Simulation summary

clean monoclinic HfO2(001) surface, C atom (bonded to 3 H and In; one of 2 alike) of intact adsorbed InMe3, adsorbate coverage of 0.95 per nm² by PBEsol ΔSCF on r2SCAN+rVV10 geometries (remark: its lab check passed, but had no case like this; the surface is metastable, as it has a lower form) -> C 1s core-level binding energy (CLBE, from the surface's pre-adsorption vacuum level, aligned to one measured peak) 289.38 eV